Simulation summary

hydroxylated m-HfO2(-111) (2.3 terminal OH/nm², 2.3 bridging OH/nm²), reaction O-[C3H9Si]* + MoO2Cl2 → O-MoOCl2(O[C3H9Si])* at a full inhibitor layer of (dimethylamino)trimethylsilane (bound by SiMe3(NMe2) + H* → SiC3H9* + C2H7N; 3.1 per nm²), less one molecule per cell,, 1.31 nm² surface unit cell
functional: ωB97M-V//r2SCAN+rVV10
remark: not checked against measurements; the reference layer relaxed to a lower form
energy of the adsorbed products relative to the separated reactants: -1.89 eV